compound & symmetry & case & functional & remark & E_surf [J/m²] \\
\hline
Fe6ZnAlC2 & R-3m & (01-12) surface & DFT-r2SCAN & - & 1.95 \\
(101̄0) rhombohedral Fe₄MnNb₂Zr surface & R3m & - & DFT-r2SCAN & - & 2.47 \\
ZrNb5C5 & C2/m & (010) surface & DFT-r2SCAN & - & 1.77 \\
(110) monoclinic CrV₃Zr₄As₄ surface & Pm & - & DFT-r2SCAN & - & 1.83 \\
(110) cubic AlFe₄GeO₈ surface & P2₁3 & - & DFT-r2SCAN & - & 1.08 \\
HfTi2 & P6/mmm & (20-21) surface & DFT-r2SCAN & - & 2.02 \\
(211) cubic MnLiAs surface & F4̄3m & - & DFT-r2SCAN & may be polar & 1.05 \\
(111) orthorhombic Rh₂BiO₆ surface & Pnnm & - & DFT-r2SCAN & - & 1.20 \\
(112̄1) hexagonal Ir₃NiCr₂ surface & P6̄2m & - & DFT-r2SCAN & - & 2.57 \\
(0001) rhombohedral VSc₃O₆ surface & R3̄ & - & DFT-r2SCAN & may be polar & 1.50 \\
(001) tetragonal Au₄O₅Te surface & I4̄m2 & - & DFT-r2SCAN & - & 0.51 \\
YAP (yttrium orthoaluminate) & - & (001) surface plane & DFT-r2SCAN & - & 1.81 \\
tetragonal magnesium telluride (MgTe) & P4₂/mmc & (211) surface plane & r2SCAN+rVV10 & - & 0.12 \\
(100) A-site-ordered perovskite Fe₄Cu₃BiO₁₂ surface & - & - & r2SCAN+U & - & 1.11 \\
(301) orthorhombic Sn₂InSb surface & Pmmn & - & r2SCAN+rVV10 & - & 0.70 \\
MnAl3N4 & Pm & (100) surface & DFT-r2SCAN & - & 1.83 \\
(310) orthorhombic Tl₂GeS₃ surface & Cmc2₁ & - & DFT-r2SCAN & perhaps lowered by a distortion & 0.08 \\
(203) monoclinic Tc₂SBr₂Cl₄ surface & C2/m & - & r2SCAN+rVV10 & - & 0.15 \\
(011̄5) rhombohedral Co₂Mn₂Si surface & R3̄m & - & DFT-r2SCAN & - & 2.09 \\
(112) tetragonal Co₂MoTiGe₂ surface & P4̄2c & spin polarisation off & r2SCAN+rVV10 & may be polar & 2.60 \\
(100) cubic Sc₂MgO₄ surface & Fd3̄m & - & DFT-r2SCAN & may be polar & 1.98 \\
(213̄0) hexagonal Ni₅Sc surface & P6/mmm & - & DFT-r2SCAN & - & 2.25 \\
Hf2TeSe & P-6m2 & (11-24) surface & DFT-r2SCAN & - & 1.31 \\
(100) orthorhombic Mn₃TiSc₂Si₃ surface & Amm2 & - & DFT-r2SCAN & - & 1.92 \\